Calculated properties

- Pd6CuAl2 in P42/mnm: r2SCAN meta-GGA mean Bader basin volume (Pd) 17.3 Å³, mean Bader basin volume (Cu) 10.5 Å³, mean Bader basin volume (Al) 6.5 Å³
- C24H23BrO3 in P1: r2SCAN+rVV10 electron density of states mass 6.7 m_e, effective density of conduction states at 300 K 4.4e+20 per cm³, distance to the next conduction band 0.38 eV, hole mass 8.9 m_e, hole density of states mass 6.7 m_e, effective density of valence states at 300 K 4.3e+20 per cm³
- BaAg2SiSe2S2 in C2: r2SCAN+rVV10 field gradient Vzz (Si) 1.02 ×10²¹ V/m², field gradient's asymmetry (Si) 0.47, field gradient Vzz (Se) 22.0 ×10²¹ V/m², field gradient's asymmetry (Se) 0.85, field gradient Vzz (S) 9.44 ×10²¹ V/m², field gradient's asymmetry (S) 0.83
- BaYTl2 in P4/mmm: r2SCAN meta-GGA field gradient Vzz (Ba) -8.47 ×10²¹ V/m², field gradient's asymmetry (Ba) 0.00, quadrupole coupling size (Ba) 48.3 MHz, highest NQR line (Ba) 24.2 MHz, field gradient Vzz (Y) 5.44 ×10²¹ V/m², field gradient's asymmetry (Y) 0.00